| formula | case | theory | remark | net s spin on the atom (in its PAW sphere) [electrons] | net p spin on the atom (in its PAW sphere) [electrons] |
|---|---|---|---|---|---|
| amorphous Ga-Zn oxide (Ga:Zn = 1:1) | O atom (neighbours Ga at 1.79 Å (which has 4 O), Zn at 1.96 Å (4 O), Zn at 1.98 Å (3 O); 2.68 Å from the defect) at an O vacancy holding one H (charge 0; as H on metal; the missing O was bonded to 1 Ga and 3 Zn; nearest metals Zn at 1.9 Å, Zn at 2.1 Å, Ga at 2.1 Å, Zn at 3.0 Å and Ga at 3.3 Å) | HSE06 on r2SCAN geometries | a learned potential made the glass; the structure isn't a minimum in HSE06; it may ionize in a larger cell; this form is never the stable one in HSE06 | 0.005 | 0.019 |